Computed values

## PbTaNO2 in #99
WC results
remark: doubtful
effective mass of electrons: 0.50 m₀